r2SCAN+U gives Li4Ni2Si3O10 (C2/c) a bulk modulus of 93 GPa.
DFT-r2SCAN predicts that Zr5N4 (P-3m1) has a bulk modulus of 220 GPa.
r2SCAN+rVV10 gives Rb2AgNbSe4 (Fddd) a bulk modulus of 20 GPa.
DFT-r2SCAN gives LiEuAg2P2 (P-3m1) a bulk modulus of 72 GPa.
r2SCAN+rVV10 gives CuC3H6S3I (P-1) a bulk modulus of 14 GPa.
r2SCAN+rVV10 gives TlAgSe (Pnma) a bulk modulus of 52 GPa.
DFT-r2SCAN gives MnPt5 (C2/m) a bulk modulus of 237 GPa.
DFT-r2SCAN gives Bi2SnSe4 (R-3m) a bulk modulus of 26 GPa.
DFT-r2SCAN predicts that CoGa14AlO24 (P1) has a bulk modulus of 185 GPa.
r2SCAN+rVV10 predicts that wurtzite-stannite Ag2ZnGeS4 has a bulk modulus of 67 GPa.
r2SCAN+rVV10 gives Re2Rh (Cmcm) a bulk modulus of 375 GPa.
r2SCAN+U+rVV10 gives FeMoO4Cl (P4/nmm) a bulk modulus of 47 GPa.
DFT-r2SCAN predicts that ScCuSi (P-62m) has a bulk modulus of 120 GPa.
DFT-PBEsol predicts that Lu7Nb8CrC16 (P-1) has a bulk modulus of 228 GPa.
r2SCAN+U predicts that Y8Ni3SnF32 (C2/m) has a bulk modulus of 66 GPa.
r2SCAN+rVV10 predicts that Sc8VN6 (R-3) has a bulk modulus of 132 GPa.
r2SCAN+rVV10 gives Hf3Cu2Ge3 (Cmcm) a bulk modulus of 154 GPa.
r2SCAN+rVV10 gives Ga3AsTeSe2 (Cm) a bulk modulus of 46 GPa.
DFT-r2SCAN predicts that La2Ni9Sb (Cmmm) has a bulk modulus of 141 GPa.
DFT-r2SCAN gives Y5CuTe4 (I4/m) a bulk modulus of 58 GPa.
DFT-r2SCAN gives Mg2Cd2Te3Se (P-4m2) a bulk modulus of 41 GPa.
DFT-r2SCAN predicts that ScZr3Sb2 (P4/nmm) has a bulk modulus of 98 GPa.
DFT-r2SCAN predicts that Cr2VTe4 (C2/m) has a bulk modulus of 52 GPa.
DFT-r2SCAN gives barium orthotitanate (Ba2TiO4) (I4/mmm) a bulk modulus of 114 GPa.
DFT-r2SCAN gives Tm2GaTe (Cmcm) a bulk modulus of 71 GPa.
DFT-r2SCAN gives Ge2SiAs3 (C2/m) a bulk modulus of 24 GPa.
DFT-r2SCAN predicts that La3Cu4Ge4 (Immm) has a bulk modulus of 91 GPa.
r2SCAN+rVV10 gives FeCd3Zn4Sn8Sb16 (I-4) a bulk modulus of 48 GPa.
r2SCAN+rVV10 predicts that Sc5Hf5Ge6 (Amm2) has a bulk modulus of 120 GPa.
DFT-r2SCAN gives TaAuBe (Cmcm) a bulk modulus of 194 GPa.
DFT-r2SCAN predicts that Bi2OsO6 (C2/c) has a bulk modulus of 104 GPa.
DFT-PBEsol gives pyrite-type zinc diselenide a bulk modulus of 69 GPa.